r²SCAN run on non-crystalline In-Zn oxide of metal composition In:Zn = 1:2, O atom (bonded to 4 Zn; 3.96 Å from the defect) at an O vacancy (charge +2; the missing O was bonded to 3 Zn; nearest metals Zn at 2.1 Å, Zn at 2.2 Å, Zn at 2.8 Å, Zn at 2.8 Å and Zn at 3.2 Å) (remark: such values missed their lab check; a learned potential made the glass) finished: quadrupole coupling C_Q of ¹⁷O = 1.63 MHz, field-gradient asymmetry η = 0.61
r2SCAN+rVV10 run on α-cristobalite SiO2(101) with 4.9 Q³ silanols/nm², V atom (in Cl2HOV; bonded to O and 2 Cl, and to 2 O of the surface) of the adsorbed product of the step O-VCl3* + H2O + H2O → O-VCl2(OH)* + HCl + H2O (earlier: VCl4 binds at O-H and loses Cl as HCl), surface coverage 0.61 nm⁻² (remark: the product may have lower forms) finished: bond length V-O = 1.82 Å, shortest bond length V-Cl = 2.20 Å, longest bond length V-Cl = 2.22 Å, shortest bond length V-O (to the surface) = 1.73 Å, longest bond length V-O (to the surface) = 2.25 Å, height above the adsorbate-free surface's top heavy atom = 1.0 Å